Simulation summary

- Ga4Al3AsSb6 (P1), neutral Ga vacancy (site 4 of 4), 42-atom cell, from the pure elements: WC (remark: doubtful: it includes the strain energy of another functional's geometry) ΔEf 2.15 eV
- CNNbZr (P3m1), Pb atom occupying a Zr lattice site (Pb_Zr) (site 3 of 3), 1/12 substitution: r²SCAN mean density of states in a window of roughly ±0.4 eV centred on EF 0.276 states/eV per atom